{"compound": "VFe4AlSi2", "space_group": "R-3m", "system": "(11-20) surface, 9.8 Å film", "method": "PBEsol", "WF [eV]": 4.91}